Formula & System & Functional & Remark & Cl vib. freq. (fixed host, min. of 3 modes) [cm-1] & Second lowest of the three Cl normal-mode frequencies in a rigid host [cm-1] & Cl vib. freq. (fixed host, max. of 3 modes) [cm-1] \\
\hline
atomic chlorine incorporated interstitially just below the (111)-oriented Rh surface & 1.8 Cl/nm², most stable site at a depth of 2.15–4.3 Å & rev-vdW-DF2 & metastable, as a structure with a displaced host atom lies over 1 eV lower & 376 & 379 & 423 \\